Calculated properties

When interstitial hydrogen in amorphous indium zinc oxide (In:Zn = 1:1) is calculated with r2SCAN meta-GGA (remark: a learned potential made the glass; not checked against measurements; the RPA puts such levels lower in energy; some of its traps are shallow in r2SCAN, and may ionise in a larger cell), the standard deviation over sites of the transition level (+1/-1) is 0.25 eV, the standard deviation over sites of the transition level (+1/-1, after any downhill hop at each charge) is 0.25 eV and the standard deviation over sites of the transition level (+1/-1, counting only the hydride at -1) is 0.18 eV.
We ran optB88-vdW//r2SCAN+rVV10 on the reaction O-H* + RuCp2 → O-Ru(C5H5)* + CpH (RuCp2 = bis(cyclopentadienyl)ruthenium) at a full inhibitor layer of butylphosphonic acid (bound by BuPO3H2 + OH* → PC4H10O3* + H2O; 3.4 per nm²) on amorphous SiO2 surface with an OH density of 4.1 nm⁻² (slab cell with a surface area of 1.45 nm²) (remark: not checked against measurements; a structure isn't fully relaxed; from a constrained structure, not a true saddle; one patch of a glass that a learned potential made; the slab has a lower form) and found that its transition-state energy (relative to the separated reactants) is 5.69 eV, its activation barrier (from the adsorbed state) is 6.72 eV and its shift of the transition-state energy by the inhibitor (inhibited less uninhibited surface, each at its best site) is 5.44 eV.
We ran ωB97X-D3(BJ) on the transition state of the gas-phase protolysis Ru(EtCp)(dmpd) + HCl → Ru(EtCp)Cl + Hdmpd (singlet path, step 2 of 2; Hdmpd: 2,4-dimethyl-1,3-pentadiene, dmpd: 2,4-dimethylpentadienyl) and found that its magnitude of the imaginary frequency is 207 cm-1 and its total Hirshfeld charge on the first reactant's atoms is 0.54 e.
We ran DD-RSH-CAM on interstitial arsenic in rutile MgF2 (P42/mnm) and found that its distance from the As atom to its nearest neighbour, F (charge +5) is 1.69 Å, its distance from the As atom to its nearest neighbour, F (charge +3) is 1.76 Å, its distance from the As atom to its nearest neighbour, F (charge +2) is 1.84 Å, its distance from the As atom to its nearest neighbour, F (charge +1) is 1.93 Å, its distance from the As atom to its nearest neighbour, F (charge 0) is 1.99 Å and its distance from the As atom to its nearest neighbour, F (charge -1) is 1.84 Å.
We ran B3LYP-D4/C-PCM on the intermediate in the aqueous cleavage of the Ge-O bond of Ge(OH)3-OSiH3 (a cluster model of SiGe's oxide) by NH2OH (by its O) (3 further explicit waters, etchant at 1 mol/L, associative path; at this point: adduct) and found that its Ge-O distance (bond to the leaving group) is 1.877 Å.
We ran HSE06+D3(BJ)//r2SCAN+rVV10 on Cu4 supported on (2×1)-reconstructed Si0.5Ge0.5(100) with a single H bonded to each atom of every surface dimer (unreacted with the surface) (remark: the same calculation in r2SCAN+rVV10 missed its lab check; an atom lies within the surface; rests on an intact structure that is metastable against reacting with the surface; the flat form isn't level) and found that its energy of the heaped or upright form less the flat-lying form is 0.18 eV.
When the gas-phase dissociative ionization e⁻ + ZrCl4(NMe3) → ZrCl3(NMe3)⁺ + Cl + 2 e⁻ is calculated with PBE0-D3(BJ)//ωB97X-D3(BJ) (remark: not checked against measurements), the thermochemical threshold energy at 0 K is 10.37 eV.
When Ir on Si's site in 4H-SiC (P63mc) (on the 2b site with 4 C neighbours at a mean 1.89 Å) is calculated with HSE06 hybrid DFT, the emission width at 300 K (hole capture at charge 0) is 0.39 eV.